hydroxylated α-cristobalite SiO2(101) with 4.9 single silanols per nm², reaction Ni(CO)4 → Ni(CO)3* + CO (neutral ligand's displacement), 1.63 nm² surface cell / transition-state theory on rev-vdW-DF2//r2SCAN+rVV10 (remark: not checked against measurements) / log10 of the surface reaction rate constant in s⁻¹, starting from the adsorbed state, at 300 °C: 3.8 / log10 of the surface reaction rate constant in s⁻¹, starting from the adsorbed state, at 400 °C: 5.3
H/Ge(100)-(2×1) with H-Ge-Ge-H dimers, etch step (*Ge)GeF3 → *GeF + GeF2(g) (GeF2 leaving; once the site has reacted with 2 HF), 1.28 nm² surface cell / transition-state theory on RPBE//r2SCAN+rVV10 (remark: r2SCAN+rVV10 missed its lab check on barriers) / log10 of the barrier-crossing rate constant in s⁻¹ at 25 °C: 1.8 / log10 of the barrier-crossing rate constant in s⁻¹ at 250 °C: 6.9 / log10 of the barrier-crossing rate constant in s⁻¹ at 600 °C: 9.5
hydrogen-terminated Si(001)-2×1 surface, reaction GeH3SiH3(g) + H* → GeH3* + SiH4(g) (exchange with a surface group; the molecule's Ge atom gives one of its own H atoms to the leaving group, and takes the surface's) at a surface Si atom, 2.36 nm² supercell / transition-state theory on r2SCAN+rVV10 (remark: not checked against measurements) / base-10 logarithm of the forward reaction rate constant (s⁻¹) from the adsorbed complex at 800 °C: 6.0
beta-Si3N4 (0001) surface, 6.0 NH2/nm² + 6.0 NH/nm², reaction N-H* + Ni(acac)2 → N-Ni(acac)* + Hacac (first ligand exchange), 1.50 nm² surface cell / transition-state theory on r2SCAN+rVV10 (remark: this method missed its lab check on barriers; a spin crossing wasn't calculated; the products lie above the transition state) / log10 of the surface reaction rate constant in s⁻¹, starting from the adsorbed state, at 100 °C: -11.8 / log10 of the surface reaction rate constant in s⁻¹, starting from the adsorbed state, at 200 °C: -6.6 / log10 of the surface reaction rate constant in s⁻¹, starting from the adsorbed state, at 300 °C: -3.2 / log10 of the surface reaction rate constant in s⁻¹, starting from the adsorbed state, at 400 °C: -0.8